crystal & symmetry & case & theory & remark & result \\
\hline
Ba$_2$Zr$_3$S$_8$ & C2/m, #12 & - & HSE06 & - & calculated band gap 1.77 eV \\
Sr$_2$SiS$_4$ & P2$_1$/m, #11 & - & r2SCAN & - & formation energy -1.82 eV/atom \\
Cs$_2$TaNiSe$_4$ & C2/c, #15 & - & r2SCAN+rVV10 & - & bulk modulus 20 GPa \\
Ag$_2$Cu$_2$O$_3$ & I4$_1$/amd, #141 & - & r2SCAN & - & density 7.03 g/cm³; energy above competing phases 6 meV/atom; cohesive energy 3.64 eV/atom \\
LaIr$_3$Ga$_2$(10-11) slab & P6/mmm, #191 & - & r2SCAN & - & surface energy 1.71 J/m2 \\
Ca2Ga2O5 & Ima2 & - & G0W0 from r2SCAN (with r2SCAN's spin-orbit coupling added) & - & calculated least direct gap by G0W0 with spin-orbit coupling 4.84 eV; calculated excess of the least direct gap over the band gap by G0W0 with spin-orbit coupling 0.00 eV \\
Bi$_6$TeO$_{12}$ & R-3, #148 & - & HSE06 & - & calculated band gap 3.53 eV \\
(H$_3$O)$_4$HfTaF$_{12}$ & P-1, #2 & - & r2SCAN+rVV10 & the magnetic order is undecided & largest atomic moment 0.37 μB; magnetisation 0.04 T; lead of parallel spins over the best other order 0.0 meV per magnetic atom \\
Cs3CaCu4(SO4)8 & P1 & - & Slack's formula on r2SCAN+U's elastic constants & - & lattice thermal conductivity at 300 K by Slack's formula 0.4 W/(m K) \\
scheelite-type europium(II) molybdate & - & - & r2SCAN+U & - & largest atomic moment 6.50 μB; magnetisation 0.99 T; size of the spin polarisation at Fermi level 100 %; lead of parallel spins over the best other order 29 meV per magnetic atom \\
PtBiSb & P2$_1$3, #198 & - & r2SCAN+rVV10 & - & volume 24.1 Å³/atom \\
Sc$_3$GaO$_6$ & R-3, #148 & - & HSE06 & - & volume 11.3 Å³/atom \\
CaMnTeO$_6$ & P312, #149 & ion: O, by: vacancy, directions: 3 & HSE06 (on a learned potential's structures, which DFT didn't relax again where its forces were small, with any size correction from that potential's own relaxations, and in HSE06's lattice) & here with no correction for the supercell's size & migration barrier for O by vacancies in all three directions, by HSE06 3.41 eV \\
HfSeI & P4$_2$/mmc, #131 & - & r2SCAN & - & density 7.63 g/cm³; energy above competing phases 28 meV/atom; cohesive energy 4.62 eV/atom; states at Fermi level 0.41 per eV per atom \\
Ti3GeC2 & P63/mmc & face: (0 0 1), rich: C & PBEsol & - & surface energy of the lowest termination of (001) at the C-rich limit 1.83 J/m²; work function of the lowest termination of (001) at the C-rich limit 5.37 eV \\
In3GaO6 & R-3 & interstitial P & the study of a defect (r2SCAN, against HSE06's band edges) & - & defect's formation energy in mid-gap, under the growth that favours it 0.52 eV; interstitial's formation energy in mid-gap, from its element -0.87 eV \\